formula	space group	system	expt.	theory	calculated band gap [eV]
(100) MgSb2 surface	P21/m	9.1 Å film	-	DFT-LDA	0.00
(110) B1 PbSe surface	-	13.2 Å film	bulk PbSe (Fm-3m): band gap = 0.27 eV (approximate)	HSE06 hybrid DFT	1.51
Ba3SnO5	I4/mcm	-	-	PBE0	3.57
ZnO	F-43m	(110) surface, 8.1 Å film	bulk ZnO (zinc blende, F-43m): band gap = 3.27 eV	DFT-LDA	1.21
(110) zinc-blende CoN surface	-	4.5 Å film	-	GGA-PBE	0.00
Mg2BiSbN4	I-4m2	-	-	PBE+D3(BJ)	0.00
(100) RuNiSi2 surface	Pmn21	7.5 Å film	-	r²SCAN+rVV10	0.00
Sb2Te3	R-3m	two-dimensional (2D) nanosheet, 2 layers	bulk Sb2Te3 (tetradymite, R-3m): band gap = 0.3 eV (298 K)	r2SCAN meta-GGA	0.52
zinc-blende GaN	F-43m	-	band gap = 3.3 eV (cubic)	DFT-LDA	1.65
ZnSiN2	P3m1	-	-	HSE06@PBE	2.05
GaScO3	Cm	-	-	HSE06 hybrid DFT	4.76
(100) WMoGe2Si2 surface	C2/m	4.0 Å film	-	GGA-PBE	0.00